Calculated properties

Task: estimate the strained cells' levels (r2SCAN, without spin-orbit coupling) result for NaCl-type BaPo.
Answer: electron deformation potential 3.1 eV